Crystal & Space group & System & Method & Remark & Result & measured \\
\hline
Mo$_{2}$Ti$_{3}$Hf$_{3}$N$_{8}$ & P2/m, no. 10 & - & PBEsol & - & heat of formation -1.54 eV/atom & - \\
NiIrSe$_{4}$ & C2/m, no. 12 & 2D sheet, 3 layers & r²SCAN-L & - & calculated band gap E$_{g}$ 0.00 eV & - \\
ZnInNO & Pca21 & - & HSE06 & - & reflectivity R(λ = 589 nm) 16.48 %; n(589 nm) 2.270; imaginary part of the refractive index at 589 nm 0.423; n(193 nm) 2.120; imaginary part of the refractive index at 193 nm 1.056 & - \\
Cd5ZnS2Se4 & P31m & - & PBEsol & - & stiffness matrix element C13 40.69 GPa; stiffness matrix element C33 92.97 GPa; stiffness matrix element C44 14.73 GPa; ν$_{VRH}$ 0.363; longitudinal acoustic velocity (polycrystalline average) 3.871 km s⁻¹; polycrystalline shear wave velocity 1.797 km s⁻¹ & - \\
c-BP & - & indium substitutional on boron (InB), 1 in 27 & DSH & - & calculated largest E$_{g}$ near the Fermi energy 1.735 eV; calculated gap between the highest occupied and lowest unoccupied levels 1.735 eV & undoped BP (zinc blende, F-43m): band gap 2.0 eV \\
PtSSe & P3m1, no. 156 & - & r²SCAN+rVV10 & - & density of states within about 0.4 eV of the Fermi energy 0.100 states/eV per atom & - \\
PbSrSe$_{2}$(110) & P4/mmm, no. 123 & 12.3 Å film & LDA & - & ionization energy 4.55 eV & - \\
AgCuIn4 & Fmmm & Pd substituting for Cu, 1 in 4 & HSE06 & - & density of states within about 0.4 eV of the Fermi energy 0.330 states/eV per atom & - \\
V2TiO5 & Cmcm & (001) surface, 4.9 Å film & PBEsol & - & density of states within about 0.2 eV of the Fermi energy 0.528 states/eV per atom; DOS spin polarization near E$_{F}$ 98.34 % & - \\
NaGeSb(10$\bar{1}$0) & P6$_{3}$mc, no. 186 & 10.4 Å film & MS-PBEl & - & vacuum work function 3.64 eV & - \\
Zr$_{2}$Si & I4/mcm, no. 140 & cadmium substitutional on silicon (CdSi), 12.5% Cd & r2SCAN & - & unit cell dimension a 6.657 Å; lattice constant c 5.359 Å; average distance from the dopant site to its 10 nearest neighbors 2.881 Å; change in average atomic volume 2.025 % & - \\
Pd$_{3}$Pt(100) & I4/mmm, no. 139 & 7.8 Å film & r²SCAN+SOC & - & γ$_{surf}$ 1.82 J m-2 & - \\
GaCd$_{2}$AgS$_{4}$ & Pmn2$_{1}$, no. 31 & nickel substitutional on gallium (NiGa), 1 in 4 & N12 & doubtful: it includes the strain energy of another functional's geometry & energy of substitution 2.70 eV & - \\
MoV$_{6}$(100) & C2/m, no. 12 & 8.9 Å film & LDA & - & vacuum work function 4.24 eV & - \\
SnIn$_{2}$Cd$_{2}$Sr$_{8}$Si$_{3}$ & Fmm2, no. 42 & - & LDA & doubtful: it includes the strain energy of another functional's geometry & mixing enthalpy with respect to Pmm2 Sr$_{4}$CdInSi$_{2}$ and Pmm2 Sr$_{4}$CdInSn$_{2}$ 5.871 meV atom⁻¹ & - \\
Ca$_{3}$SO$_{5}$ & Imm2, no. 44 & - & HISS & - & Debye temperature (elastic) 471.9 K & - \\
Ga$_{3}$In$_{2}$As$_{3}$Sb$_{2}$(010) & Cm, no. 8 & 4.2 Å film & PBEsol & - & ionization energy 5.01 eV & - \\
AlRh$_{3}$ & P4/mbm, no. 127 & silver substitutional on rhodium (AgRh) (12-fold site), 1 in 24 & HSE06 & - & density of states within about 0.4 eV of the Fermi energy 0.519 states/eV per atom & - \\
Al$_{2}$ZnCuY & I4mm, no. 107 & neutral missing zinc atom (VZn), 25-atom cell & BLYP & doubtful: the average over energy may be far from the value at the Fermi level itself, and can even change the other way & density of states within about 0.4 eV of the Fermi energy 0.466 states/eV per atom & - \\
beta-AlAgO$_{2}$ & - & phosphorus substitutional on oxygen (PO) (3-fold site), 1 in 16 & BLYP & doubtful: it includes the strain energy of another functional's geometry & energy of substitution 4.83 eV & - \\
In$_{2}$Pd$_{7}$Sr$_{3}$ & R$\bar{3}$m, no. 166 & sodium substitutional on strontium (NaSr) (20-fold site), 1 in 12 & r2SCAN & - & unit cell dimension a 5.727 Å; lattice constant c 26.11 Å; average distance from the dopant site to its 20 nearest neighbors 3.485 Å; change in average atomic volume -0.639 % & - \\
TaHfC$_{2}$(110) & P4/nmm, no. 129 & 6.8 Å film & r2SCAN & - & γ$_{surf}$ 1.69 J m-2 & - \\
RhLaPF(100) & P4/nmm, no. 129 & 7.8 Å film & r²SCAN+SOC & - & density of states within about 0.2 eV of the Fermi energy 0.318 states/eV per atom & - \\
Bi$_{2}$Sb$_{2}$S$_{3}$Se$_{3}$ & Pmc2$_{1}$, no. 26 & 2D sheet, 2 layers & PBEsol & - & hole effective mass (harmonic mean over directions) 0.518 m₀ & - \\